Calculated properties

At the r2SCAN level, tetragonal Sc2WOs4IrB2 (P4/mbm, no. 127) shows a ΔH_f of -0.6 eV/atom.
According to r²SCAN+rVV10, monoclinic Hg2ZnO3 (Pc, no. 7) has a ΔH_f of -0.8 eV/atom.
At the r2SCAN level, rhombohedral TiAsPSe6 (R3, no. 146) shows a modulus of rigidity (G) of 8 GPa and a modulus of elasticity of 20 GPa.
At the r2SCAN level, orthorhombic Ba2PtSiO6 (Pnma, no. 62) shows a ΔH_f of -2.4 eV/atom.
At the r²SCAN+rVV10 level, monoclinic RuRhInSb4 (Pm, no. 6) shows a volume per atom of 23 Å³/atom.
According to r²SCAN+U, tetragonal MnWO4 (I41md, no. 109) has a ρ of 7.16 g/cc and a decomposition energy (negative if stable) of 95 meV/atom. When MnWO4 (monoclinic, P2/c) is measured, the density is 7.2 g/cm³ (298 K).
At the r²SCAN+rVV10 level, tetragonal La2FeS4 (I-42d, no. 122) shows a ρ of 4.77 g/cc, a decomposition energy (negative if stable) of 167 meV/atom and a cohesive energy (E_coh) of 5.47 eV/atom. Measurements on La2FeS4 (monoclinic superstructure) find a density of 4.98 g/cm³ (X-ray density, X-ray diffraction).
At the r²SCAN+U level, monoclinic Li3Fe2SbO6 (Cm, no. 8) shows a magnetic moment per atom of 0.0 μB/atom.